## β-Ga2Se3 in Cc
GGA-PBE results
mean distance from Se to its 2 nearest neighbours: 2.458 Å

## Te7Se2 in P1, #1
GGA-PBE results
mean distance from Se to its 2 nearest neighbours: 2.678 Å

## ordered Sb2Se1.25S1.75 in Pm, #6
PBE+D3(BJ) results
mean distance from Se to its 2 nearest neighbours: 2.739 Å

## ordered In0.5Ga0.5AlSe2.5S0.5 in Pm, #6
GGA-PBEsol results
mean distance from Se to its 2 nearest neighbours: 2.437 Å
mean distance from S to its 2 nearest neighbours: 2.382 Å

## Tl2Ga2TeSe3 in Fmm2
GGA-PBEsol results
mean distance from Se to its 2 nearest neighbours: 2.445 Å

## GeSeS in Cc, #9
GGA-PBE results
mean distance from Se to its 2 nearest neighbours: 2.396 Å
mean distance from S to its 2 nearest neighbours: 2.255 Å

## ordered GeSe0.5S1.5 in C2, #5
GGA-PBEsol results
mean distance from Se to its 2 nearest neighbours: 2.364 Å
mean distance from S to its 2 nearest neighbours: 2.234 Å